Computed values

With rev-vdW-DF2, we obtain for solid Y(C9H15O2)3(bipy) (C9H15O2 has SMILES CC(C)C(=O)C=C([O-])C(C)C) (hypothetical molecular crystal isostructural with its erbium counterpart, space group P-1, 4 formula units per primitive cell) a mean Y-O bond length of 2.319 Å, a mean Y-N bond length of 2.570 Å, a minimum intermolecular O–H distance of 2.33 Å, a minimum intermolecular C–H distance of 2.64 Å, a shortest H···H contact between neighboring molecules of 2.15 Å and a minimum intermolecular Y–C distance of 4.19 Å.